Simulation summary

formula  space group  theory  atomic volume [Å^3/atom]
triclinic NaGeSi<sub>2</sub>BO<sub>8</sub>  P-1  r2SCAN+rVV10  11.5
tetragonal Pd<sub>5</sub>GeTe<sub>2</sub>  I4/mmm  r2SCAN  19.7
tetragonal Hf(CN<sub>2</sub>)<sub>2</sub>  P4<sub>2</sub>/mnm  r2SCAN  17.0
orthorhombic strontium magnesium hafnium oxide (Sr<sub>2</sub>MgHfO<sub>5</sub>)  Ima2  HSEsol  14.3
monoclinic calcium titanium oxide (CaTi<sub>6</sub>O<sub>12</sub>)  C2/m  r2SCAN  11.9
CsPd2Rh2O8  P42/m  r2SCAN  12.4
rhombohedral scandium hafnium nitride (Sc<sub>5</sub>Hf<sub>3</sub>N<sub>8</sub>)  R-3m  r2SCAN  11.4
hexagonal LiCu<sub>3</sub> intermetallic  P6<sub>3</sub>/mmc  r2SCAN  11.6
monoclinic In<sub>8</sub>As<sub>6</sub>Te<sub>3</sub>  Cm  r2SCAN+rVV10  30.2
Ti4Mo3Co  R-3m  r2SCAN  15.0
cubic cesium tin fluoride (Cs<sub>4</sub>SnF<sub>3</sub>)  I-43m  r2SCAN  32.8
cubic scandium telluride (Sc<sub>3</sub>Te<sub>4</sub>)  I-43m  r2SCAN  28.9
trigonal Ti<sub>3</sub>Te<sub>2</sub>O<sub>12</sub>  P-31c  r2SCAN  11.6
tetragonal silver cadmium aluminum selenide (AgCd<sub>2</sub>AlSe<sub>4</sub>)  I-42m  r2SCAN+rVV10  26.3
Na3InO3  P-1  HSE06  15.9
rhombohedral potassium barium copper telluride (KBa<sub>3</sub>CuTe<sub>4</sub>)  R3m  r2SCAN  39.4
hexagonal MgZn<sub>3</sub> intermetallic  P6<sub>3</sub>/mmc  r2SCAN  15.5
monoclinic silver molybdenum oxide (Ag<sub>2</sub>MoO<sub>5</sub>)  C2/c  r2SCAN+U  13.9
Ca6Bi2S9  P-3m1  r2SCAN+rVV10  24.0
monoclinic Rh<sub>3</sub>Bi<sub>2</sub> intermetallic  C2/m  r2SCAN+rVV10  20.2
hexagonal magnesium iridium germanide (Mg<sub>2</sub>IrGe)  P6<sub>3</sub>/mmc  r2SCAN  17.3
rhombohedral lanthanum iridium oxide (La<sub>31</sub>IrO<sub>48</sub>)  R-3  HSE06  18.0
hexagonal Ge<sub>2</sub>Nb<sub>9</sub>S<sub>6</sub>  P-62m  r2SCAN  18.6
monoclinic BaGd<sub>7</sub>Sc<sub>8</sub>HO<sub>15</sub>  Cm  r2SCAN  17.9